First-principles data

With r2SCAN, we obtain for barium metatantalate in Pmma, no. 51 (remark: no self-trapped carrier was found) a self-trapping energy EST for electrons of 0.00 eV. Calculations on the copper vanadium oxide CuVO3 in C2/c, no. 15 with r2SCAN yield a self-trapping energy EST for electrons of 0.08 eV and a depth of the electron polaron state below the conduction band minimum of 0.31 eV. Calculations on the titanium niobium oxide TiNb3O6 in R-3, no. 148 with r²SCAN+rVV10 (remark: no self-trapped carrier was found) yield a self-trapping energy EST for electrons of 0.00 eV. Calculations on β-lithium gallate with r2SCAN (remark: no self-trapped carrier was found) yield a self-trapping energy EST for electrons of 0.00 eV. With r2SCAN, we obtain for MgSiTeO6 in P-31c a self-trapping energy EST for electrons of 0.71 eV, a depth of the electron polaron state below the conduction band minimum of 2.24 eV and an EST (electron localised on a metal or metalloid) of 0.71 eV. With r2SCAN, we obtain for BeCdGe2P4 in I-4, no. 82 (remark: no self-trapped carrier was found) a self-trapping energy EST for electrons of 0.00 eV. With r2SCAN, we obtain for the tin niobium oxide SnNbO4 in C2/c, no. 15 a self-trapping energy EST for electrons of 0.31 eV and a depth of the electron polaron state below the conduction band minimum of 0.97 eV.